Simulation summary

Q: What does r²SCAN+rVV10 give for the etch step Br(g) → Br (on its neighbour Si), with the surface's Si-Si parted (the first reaction of Br• near the Si-Si chain bond of (*Si)(*SiF)2SiF) on Si(110), with one F on each top Si atom (1.25 nm² cell) (remark: this method missed its lab check on barriers; another bond may react more easily; no saddle was found; semilocal DFT tends to lower or remove radicals' barriers)?
A: The activation barrier (from the start of the path) is 0.00 eV.

Q: What does HSE06 give for a defect pair of Ge replacing Al and Mg replacing Al in α-aluminium oxide in R-3c (in its lowest form at each charge) (remark: the pair may not be bound; not checked against measurements)?
A: The relaxation volume (charge -2, Fermi level at the valence band top) is 17.5 Å³, the relaxation volume (charge -2, Fermi level at the conduction band bottom) is 1.1 Å³, the slope of the formation energy with tensile biaxial strain in the (001) plane (charge -2, Fermi level at the valence band top) is -702 meV/%, the slope of the formation energy with tensile strain under uniaxial stress along [100] (charge -2, Fermi level at the valence band top, minimum over orientations) is -271 meV/% and the slope of the formation energy with tensile strain under uniaxial stress along [100] (charge -2, Fermi level at the valence band top, maximum over orientations) is -230 meV/%.

Task: estimate the LAK on r²SCAN geometries result for an In atom (neighbours O at 2.09, 2.10, 2.12, 2.17 and 2.24 Å; nearest metal Zn at 3.07 Å; 3.22 Å from the defect) at an O vacancy with one H 2.8 Å away (charge 0; as H on metal; the missing O was bonded to 2 In, 1 Ga and 1 Zn; the metals nearest to the vacant site are In at 1.2 Å, Zn at 1.9 Å, Ga at 2.5 Å, In at 3.2 Å and Zn at 3.4 Å) in amorphous oxide with a metal composition of In:Ga:Zn = 1:3:6 (remark: not checked against measurements; a learned potential made the glass; it may ionize in a larger cell; the isotropic part lacks core polarization; this form is never the stable one in HSE06).
Answer: isotropic ¹¹⁵In hyperfine coupling 55.7 MHz, principal ¹¹⁵In hyperfine value (smallest in size) 54.8 MHz, principal ¹¹⁵In hyperfine value (middle in size) 55.4 MHz and principal ¹¹⁵In hyperfine value (largest in size) 56.9 MHz

Q: What does PBEsol give for the band of the antisymmetric N-H stretch of NH2 bonded to Si (the lower in wavenumber of 2 such; one mode per cell) at the reacting site before the step N-H* + HfCl4 → N-HfCl3* + HCl on amorphous Si3N4 with 4.3 NH2/nm² and 4.3 NH/nm² (1.2 nm² cell) (remark: one small patch, and a learned potential made the glass)?
A: The mean length of the stretching bonds is 1.025 Å.

Task: estimate the LAK with a full core hole on r²SCAN geometries result for an O atom (neighbours Ga at 1.95 Å (which has 4 O), In at 2.15 Å (5 O), In at 2.16 Å (5 O), In at 2.62 Å (6 O)) in low-density a-InGaZnO4 model with ρ = 4.75 g·cm⁻³ (defect-free, quenched sample 5, 1 eV broadening, energy scale calibrated to ZnO's measured peak) (remark: such values missed their lab check; a learned potential made the glass).
Answer: onset of the O K-edge absorption (where the cross-section reaches 0.25 Mb) 531.90 eV, centroid of the O K-edge absorption (over 528 to 548 eV) 538.32 eV, peak energy of the O K-edge absorption (1st of 2 peaks) 533.5 eV and peak energy of the O K-edge absorption (2nd of 2 peaks) 539.2 eV

Q: What does ωB97M-V/SMD//B3LYP-D4 give for the reaction of HF2⁻ with Si(OH)3-CF3 in water that breaks the Si-C bond (cluster model of an as-made or post-plasma low-k film) (3 further explicit waters, etchant at 1 mol/L, associative path) (remark: this method missed its lab check)?
A: The Gibbs energy barrier at 25 °C (largest rise from the reactants or any minimum reached first) is 66.9 kJ/mol, the log10 of the Eyring rate per bond in s⁻¹ (25 °C, 1 mol/L of etchant) is 1.1 and the log10 of the second-order Eyring rate constant per bond in L mol⁻¹ s⁻¹ (25 °C, dilute limit) is 3.7.

Q: What does r2SCAN give for cleavage along a (111) plane doped with Ga at Si sites in cobalt disilicide in Fm-3m (fluorite-type structure, 2.05 Ga per nm² or 1 per 4 primitive cells of the plane, neutral cell, cut between atomic planes 1.53 Å apart, with Si outermost on both sides) (remark: not checked against measurements)?
A: The change in the relaxed work of separation per Ga atom (its segregation energy from the crystal to the new surface, negative if it embrittles) is -0.38 eV, the relative change in the relaxed work of separation (from the pure crystal's) is -3.7 % and the relaxed work of separation (both faces together) is 3.23 J/m².

Q: What does rev-vdW-DF2//r²SCAN+rVV10 give for CF2 adsorbed on GaN(10-10), with one NH2 on each top Ga and one H on each top N (coverage 1.01 per nm², reacted: CH2NF2 (with NH2 from the surface, on Ga)) (remark: not checked against measurements; other products may be lower)?
A: The reactive adsorption energy from the gas (negative if exothermic) is -2.20 eV.

Task: estimate the ωB97M-V/C-PCM//B3LYP-D4 result for the Sn–O bond-breaking reaction of H3PO4 with the Sn(CH3)2(OH)-OSn(OH)2CH3 cluster (Sn-oxo photoresist model) in water (3 further explicit waters, etchant at 1 mol/L, a path on which the metal first binds the new group) (remark: this method missed its lab check; includes the metal's uptake of water; the metal may hold too few waters; forms with a further bridge, which can be much lower, were left out).
Answer: Gibbs energy of the reactant complex relative to the separated reactants (25 °C) -33.3 kJ/mol, Gibbs energy of the first transition state relative to the separated reactants (Sn-O forms and Sn-O breaks, 25 °C) -23.4 kJ/mol, Gibbs energy of the intermediate relative to the separated reactants (with the bond whole and a new group other than water on the metal, 25 °C) -44.8 kJ/mol and Gibbs energy of the product complex relative to the separated reactants (25 °C) -40.4 kJ/mol

Q: What does optB88-vdW//rev-vdW-DF2 give for c-C(CH)CHCHCHCH/Ir(100) (remark: the same calculation in rev-vdW-DF2 missed its lab check)?
A: The formation energy (against CH4(g) and H2(g)) is 4.45 eV.

Q: What does RPBE give for a near-interface O dangling bond bonded to two Hf for a-HfO2 on 1L-MoS2 (1.2 Å into the amorphous HfO2 from interface 1, total charge 0, reaction: O-H + H′2 → O-H′ + HH′) (remark: one path at one site in one model; not checked against measurements)?
A: The forward barrier is 1.12 eV, the reverse barrier is 1.12 eV and the reaction energy (final less initial state) is 0.00 eV.

Q: What does HSE06 on r²SCAN geometries give for GaAlAs2 (P-4m2) doped with sulfur to 6.8×10²⁰ cm⁻³ (3.12% of the arsenic sites) (ordered alloy, periodic array of neutral dopants, at the undoped r2SCAN lattice, no spin-orbit coupling) (remark: not checked against measurements)?
A: The number of free electrons per dopant is 1 and the calculated band gap of the undoped host is 1.825 eV.

Task: estimate the RPBE//r²SCAN+rVV10 result for the reaction C2H5* → C2H5(g) (desorption of a radical) at a surface Al atom on otherwise clean AlAs(110) (a neighbouring As bears nothing, 1.36 nm² cell) (remark: not checked against measurements).
Answer: desorption energy 0.87 eV

Task: estimate the LAK on r²SCAN+rVV10 geometries result for 2H-MoTe2 (P63/mmc) with I on 2.08% of the Te sites (5.4×10²⁰ cm⁻³) (bulk layered crystal, periodic array of neutral dopants, at the undoped r2SCAN+rVV10 lattice, no spin-orbit coupling) (remark: not checked against measurements).
Answer: share of the conduction band edge on I 1.4 % and spin splitting of the conduction band edge (minority minus majority) 0.054 eV

Task: estimate the HISS result for N on O's site near the interface of amorphous SiO2 on amorphous InGaZnO4 (6.3 Å into the amorphous InGaZnO4 from interface 2) (remark: one site in one model; a metastable level in HSE06; the glass itself may hold the carrier; includes a wider rearrangement of the stack; the same calculation in HSE06 missed its lab check).
Answer: transition level above valence band of amorphous InGaZnO4 (+2/+1) 2.96 eV

Task: estimate the one-shot HSE06 on r²SCAN+rVV10 orbitals and geometries result for an isolated slab with 8 metal-atom layers built from bulk ferroelectric Pca21 ZrO2 in the (101) orientation (polar axis c, with 1 HF taken up on each face per 37 Å² cell) (remark: not checked against measurements).
Answer: energy of the crystal that it was cut from relative to the bulk monoclinic (P21/c) phase 62.4 meV per cation

Task: estimate the HSE06 result for O on N's site next to Zn on Al's site in wurtzite AlN in P63mc (charge +1, spin 1/2, about Cs symmetry, nucleus: Zn with 3 N at 1.92 to 2.13 Å and 1 O at 2.15 Å, part of the defect, 2.13 Å from the atom with the most spin).
Answer: quadrupole coupling eQVzz/h of ⁶⁷Zn -44.9 MHz, field-gradient asymmetry η 0.55, net spin on the atom (in its Voronoi cell) 0.053 electrons, net s spin on the atom (in its PAW sphere) -0.017 electrons, net p spin on the atom (in its PAW sphere) 0.026 electrons and net d spin on the atom (in its PAW sphere) 0.051 electrons

Task: estimate the PBEsol result for the band of the O-H stretch of weakly hydrogen-bonded OH bonded to Si (4 modes per cell) at the reacting site before the step O-MoOCl3* + NH3 → O-MoOCl2(NH2)* + HCl (earlier: MoOCl4 binds at O-H and loses Cl as HCl) on OH-terminated α-cristobalite SiO2(101) with 4.9 single Si-OH groups per nm² (1.6 nm² cell).
Answer: mean length of the stretching bonds 0.977 Å

Q: What does HISS give for an As vacancy near the interface of pseudomorphic In0.5Ga0.5As on InP(001) (6.6 Å into the In0.5Ga0.5As from interface 1, at a site bonded to 2 Ga + 2 In, Fermi level at the VBM of In0.5Ga0.5As, against grey As) (remark: one site in one model; not converged with the cell's size; not checked against measurements)?
A: The formation energy (charge -1) is 4.30 eV.

Q: What does HSE06 give for Zr on Hf's site next to interstitial O in monoclinic HfO2 in P21/c (charge -1, spin 1/2, about C1 symmetry, nucleus: Zr with 8 O at 2.06 to 2.38 Å, part of the defect, 2.35 Å from the atom with the most spin) (remark: this charge is never the stable one)?
A: The quadrupole coupling eQVzz/h of ⁹¹Zr is -35.4 MHz, the field-gradient asymmetry η is 0.75, the net spin on the atom (in its Voronoi cell) is -0.004 electrons, the net s spin on the atom (in its PAW sphere) is -0.001 electrons and the net d spin on the atom (in its PAW sphere) is -0.004 electrons.

Q: What does LDA give for Sc-V co-doped m-HfO2 (P21/c), 3.12 cat% Sc and 3.12 cat% V (stress-free, one quasi-random Hf30ScVO64 cell) (remark: not checked against measurements)?
A: The shortest edge of the pseudocubic cell is 5.036 Å, the middle edge of the pseudocubic cell is 5.129 Å and the longest edge of the pseudocubic cell is 5.206 Å.

Q: What does r2SCAN give for one impact of a neutral 25 eV Xe atom on free-standing SLG (incident along the normal, on a line that passes 1.10 Å from C at the top and 1.11 Å from C at the top, slab at 0 K, at the moment of the greatest force on the projectile) (remark: not checked against measurements; one trajectory, not a mean)?
A: The potential energy (relative to the slab at rest and the projectile far away) is 9.85 eV.

Q: What does RPBE on rescaled r²SCAN geometries give for a free-standing wire, 0.44 nm across and running along [100], of tantalum monocarbide in Fm-3m (6 atoms per repeat, as Ta3C3, 300 K, current along the wire) (remark: not checked against measurements; very sensitive to the Fermi level)?
A: The ballistic conductance is 1.18 G₀, the ballistic conductance per cross-sectional area is 0.603 ×10¹⁵ S/m², the ratio to the bulk's ballistic conductance per area is 0.650 and the ratio to the bulk's conductivity (at the same constant relaxation time) is 0.500.

Q: What does HSE06 (partly with r²SCAN force constants) + T-matrix and Boltzmann transport give for Ni replacing Ga in β-gallia in C2/m (octahedral Ga site, charge +1, no free-carrier scattering, averaged over directions) (remark: the same calculation in r2SCAN missed its lab check on dopants that give free carriers; the defect's scattering is probably a little low; the change in the bonds probably reaches beyond the atoms calculated)?
A: The threshold defect concentration (lowering the lattice thermal conductivity at 300 K by 10%) is 1.9e+20 cm⁻³.